DFT results

With RPBE//r²SCAN+rVV10, we obtain for the reaction O-H* + InMe3 → O-InMe2* + CH4 (first ligand exchange) on hydroxylated monoclinic ZrO2(-111) with 2.3 singly coordinated (terminal) OH, 2.3 bridging OH and 2.3 H2O per nm² (1.33 nm² surface cell) (remark: not checked against measurements; other bonds change too) an adsorption energy prior to reaction, negative for binding of 0.30 eV.

With RPBE//r²SCAN+rVV10, we obtain for the reaction O-SiMe(OMe)2* + H2O → O-SiMe(OH)(OMe)* + MeOH (co-reactant's ligand exchange; following O-H* + SiMe(OMe)3 → O-SiMe(OMe)2* + MeOH; the grafted Si is bonded to one O of the surface) on hydroxylated α-cristobalite SiO2(101) (single silanols, 4.9 OH/nm²) (1.63 nm² supercell) (remark: not checked against measurements) an adsorption energy prior to reaction (negative values indicate binding) of -0.34 eV, a reaction energy with reactants and products at infinite separation of -0.01 eV, an energy of the separated products relative to the separated reactants for the best site identified of -0.11 eV, an energy change on going from infinitely separated reactants to surface-bound products, before any desorb of -0.28 eV and an E_des of the gas-phase product of 0.28 eV.

Calculations on the reaction H2O(g) → OH* + H* (dissociative adsorption; OH goes to the Ga atom and H to the P atom) at two bonded surface atoms (bare Ga and bare P) on clean (110) GaP (1.25 nm² supercell) with RPBE//r²SCAN+rVV10 (remark: not checked against measurements) yield an adsorption energy prior to reaction (negative values indicate binding) of -0.52 eV and a reaction energy ΔEr with respect to the isolated reactants of -0.29 eV.

Calculations on the etch step F2(g) → F (on a further Ge and a further Si) + F (on the site's neighbour Si), with the surface's Ge-Si parted (the first reaction of F2 near the Ge-Si back bond of (*Ge)(*Si)(*SiF)GeF) on Si0.5Ge0.5(100)-2×1 with one F saturating the dangling bond of each dimer atom (at a site with one Ge that starts bonded to F at 1.75, Si at 2.40, Si at 2.47 and Ge at 2.44 Å, 1.22 nm² cell) with HSE06-D3(BJ)//r²SCAN+rVV10 (remark: not checked against measurements; one random arrangement of the alloy) yield a pre-reaction adsorption energy (negative = favorable) of 0.00 eV and a ΔE_rxn from isolated reactants to product of -6.37 eV.

Calculations on the ligand transfer F* + B(CH3)3 → CH3* + BF(CH3)2, which hands CH3 to a top Hf atom (originally bonded to 5 F and 1 O) on amorphous-phase HfO2, θ(F) = 6.7 nm⁻² (1.19 nm² surface cell) with rev-vdW-DF2//r²SCAN+rVV10 (remark: not checked against measurements; one patch of a glass that a learned potential made; the surface is metastable, as it has a lower form) yield a pre-reaction adsorption energy, negative for a bound state of -0.46 eV, a ΔE (separated reactants → separated products) of 0.70 eV, an E(adsorbed products) − E(separated reactants) of 0.32 eV and a desorption energy of the volatile product of 0.37 eV.

With HSE06-D3(BJ)//r²SCAN+rVV10 with a ωB97M-V cluster correction, we obtain for the etch step (*N)2SiCl2 + HCl(g) → (*N)SiCl3 + *NH (HCl breaking the Si-N back bond; once the site has reacted with 1 HCl; the site also has a dative bond to *NH2) on β-Si3N4(0001) slab covered with 6.0 Cl/nm² and 6.0 NH/nm² (1.50 nm² surface cell) (remark: not checked against measurements) a pre-reaction adsorption energy (negative = favorable) of -0.11 eV.

Calculations on the etch step COF2(g) → COF (on 1 Ga and 1 O) + F (on 2 Zn), with the surface's O-Ga and In-O formed (COF2 breaking its C-F bond) on pristine amorphous InGaZnO4 (1.16 nm² surface cell) with HSE06-D3(BJ)//r²SCAN+rVV10 (remark: not checked against measurements; one patch of a glass that a learned potential made; the adsorbed state is a chemically bound adduct; the path starts from an adduct) yield a pre-reaction adsorption energy (negative = favorable) of -1.27 eV.

With rev-vdW-DF2//r²SCAN+rVV10, we obtain for the etch step HCl(g) → Cl (on 1 Ga) + H (on 1 O) (HCl splitting its H-Cl bond, starting over Ga and O) on β-Ga2O3(010) covered by 2.9 terminal F and 8.7 bridging F atoms per nm² (1.37 nm² surface cell) (remark: not checked against measurements; the surface is metastable, as it has a lower form) a pre-reaction adsorption energy (negative = favorable) of -0.62 eV, a ΔE_rxn from isolated reactants to product of -0.55 eV and an energy change for the same dissociation from isolated reactants to the lowest-energy product found, in any bonding arrangement of -0.90 eV.